First-principles data

PBEsol + SOC run on half-Heusler MgCuSb in F-43m, #216 finished: critical temperature for superconductivity with Coulomb parameter μ* = 0.10 = 0.00 K, critical temperature for superconductivity with Coulomb parameter μ* = 0.16 = 0.00 K
r2SCAN + SOC run on barium platinum aluminum oxide Ba3PtAl10O20 in C2/m, #12, n-type carriers (remark: The electrons are so heavy that they may hop rather than move in bands, which the calculation assumes) finished: thermopower at 900 K for a doping level of 1e+18 cm⁻³ = -792 uV/K, thermopower at 900 K for a doping level of 1e+19 cm⁻³ = -594 uV/K, thermopower at 900 K for a doping level of 1e+20 cm⁻³ = -395 uV/K, thermopower at 900 K for a doping level of 1e+21 cm⁻³ = -199 uV/K
DFT-r2SCAN run on manganese scandium indium sulfide MnScInS4 in Imma, #74, at 300 K finished: phononic part of the thermal conductivity for heat flow along the crystallographic a axis = 5.2 W/(m K), lattice thermal conductivity along [010] = 5.8 W/(m K), lattice part of the thermal conductivity along c = 5.0 W/(m K)
r2SCAN + SOC run on Mg(ClO3)2·2H2O in P21/c, #14, n-type carriers finished: thermopower at 300 K for a doping level of 1e+18 cm⁻³ = -671 uV/K, thermopower at 300 K for a doping level of 1e+19 cm⁻³ = -473 uV/K, thermopower at 300 K for a doping level of 1e+20 cm⁻³ = -278 uV/K, thermopower at 300 K for a doping level of 1e+21 cm⁻³ = -112 uV/K